Calculated properties

Cl_O in low-density a-InGaZnO4 (4.75 g/cm³), O site, original bond lengths 2.06 Å (Zn), 2.07 Å (In), 2.09 Å (In) by HSE06 (relaxed in HSE06) (remark: a learned potential made the glass; not checked against measurements; one site in one model) -> O-vacancy filling reaction energy vs. ½Cl2 (q_empty = 0, q_filled = +1, EF at CBM, favorable below zero) -1.35 eV, O-vacancy filling reaction energy vs. ½Cl2 (q_empty = +2, q_filled = +1, EF at CBM, favorable below zero) -2.65 eV